Simulation summary

Crystal; Space group; Case; Theory; Result
BiO6Y3; R-3; germanium incorporated on the bismuth sublattice (Ge_Bi) (site 2 of 2), 1 in every 4 substituted; r²SCAN; "total magnetization of the cell 1 μB; largest on-site spin moment 0.271 μB"
(010)-oriented I2O4Pb3Te surface; Amm2; d_slab = 11.4 Å; GGA-PBEsol; conduction band minimum below the vacuum level 4.45 eV